| formula | symmetry | case | theory | remark | result |
|---|---|---|---|---|---|
| Ge | Fd-3m | Al on Ge's site at the 30° Shockley partial, Burgers vector 1/6⟨112⟩, line along ⟨110⟩, glide plane (111), core structure: glide set, with its core atoms paired along the line, one defect per 16.1 Å of line | r²SCAN | - | d_NN(Al), bulk, q = -1 2.45 Å; q_Löwdin(Al), bulk, defect charge -1 0.14 e |
| amorphous silicon oxycarbide with 9% C and without H, containing one interstitial Al atom | - | charge 0, mean over cells' lowest sites | r²SCAN | this method missed its lab check; the glass is a bond-switching model | distance from Al to its nearest neighbor 1.71 Å |
| Si | Fd-3m | interstitial Al at the Frank partial of interstitial type, Burgers vector 1/3⟨111⟩, line along ⟨110⟩, fault plane (111), core structure: 5/7 ring, with every atom fourfold, one defect per 15.4 Å of line | r²SCAN | - | d_NN(Al), bulk, q = +1 2.48 Å; q_Löwdin(Al), bulk, defect charge +1 0.24 e |